formula, symmetry, system, theory, remark, result, experimental value
PbGa9, C2, -, r2SCAN, -, density of states at the Fermi level 0.282 states/eV per atom, -
ordered Ge1.5Si1.5N4, C2, (010) in-plane biaxial strain of -2%, PBEsol, -, lattice constant a 9.182 Å; lattice constant b 6.792 Å; lattice constant c 6.447 Å; density 4.793 g/cm³; mean distance to the nearest neighbour 1.754 Å; shortest distance from N to its first shell of neighbours 1.721 Å, -
TaNbO4, Cmmm, -, PBE, -, lattice constant a 7.029 Å; lattice constant b 7.036 Å; lattice constant c 2.913 Å; density 7.789 g/cm³; mean distance to the nearest neighbour 2.031 Å, -
Mn6FeNi, Pm-3, -, PBE, doubtful, longitudinal speed of sound in a polycrystal 6.718 km/s; transverse speed of sound in a polycrystal 3.166 km/s; elastic Debye temperature 481.4 K, -
Al2AsSb, R3m, -, r2SCAN, -, lattice constant a 4.192 Å; lattice constant c 20.59 Å; density 3.983 g/cm³; mean distance to the nearest neighbour 2.519 Å; shortest distance from Al to its first shell of neighbours 2.464 Å; longest distance from Al to its first shell of neighbours 2.667 Å, -
ordered Sr0.5Ca1.5ZnN2, Amm2, (001) in-plane biaxial strain of +0.75%, LDA, -, mean electron effective mass 0.33 electron masses, -
CuO2, Fd-3m, under 8 GPa, PBE, -, lattice constant a 7.992 Å; density 4.972 g/cm³; mean distance to the nearest neighbour 1.918 Å; shortest distance from Cu to its first shell of neighbours 1.918 Å; longest distance from Cu to its first shell of neighbours 1.918 Å; change in volume -9.951 %, -
Ti2TaMoSe8, Pmm2, (010) in-plane biaxial strain of -1.2%, LDA, -, volume 20 Å³ per atom, -
AlPN2, P-6m2, -, PBEsol+D3, -, density of states within about 0.2 eV of the Fermi level 0.380 states/eV per atom; mean Fermi velocity 5.091 10⁵ m/s, -
LaYAl2O6, R32, -, PBEsol, doubtful: it includes the strain energy of another functional's geometry, formation energy -3.5 eV per atom, -
RhPtCu6, P-6m2, -, PBE, doubtful: it includes the strain energy of another functional's geometry, formation energy 0.0 eV per atom, -
ZrTi2Nb2N5, R3m, -, PBEsol, -, volume 10 Å³ per atom, -
Mn6CuAl, P4/mmm, -, PBEsol, doubtful, density 7.666 g/cm³; mean distance to the nearest neighbour 2.500 Å; lattice constant a 3.595 Å; lattice constant c 7.042 Å; mean distance from the Mn site to its 12 nearest neighbours 2.525 Å, -
PdAuCu2Sn2, Cmcm, -, PET-OMAD-S (machine-learned potential), -, volume 17 Å³ per atom, -
TiS2, P-3m1, -, PBE+D3(BJ), -, lattice constant a 3.356 Å; lattice constant c 5.513 Å; density 3.458 g/cm³; mean distance to the nearest neighbour 2.408 Å; shortest distance from S to its first shell of neighbours 2.408 Å; longest distance from S to its first shell of neighbours 2.408 Å, "a = 3.408, c = 5.701 Å (CdI2 type), density 3.22 g/cm³ (approximate)"
WO3, P4/nmm, -, HSE06@PBE, -, calculated band gap 2.2 eV, WO3 (P21/c): band gap 2.7 eV (indirect)